First-principles data

## spinel Co$_{3}$O$_{4}$
hybrid DFT (HSE06) results
calculated band gap: 3.4 eV

## tetragonal AuPt$_{2}$Y [#123]
DFT (r2SCAN) results
mean Bader basin volume (Y): 12.5 Å³
mean Bader basin volume (Pt): 19.9 Å³
mean Bader basin volume (Au): 19.1 Å³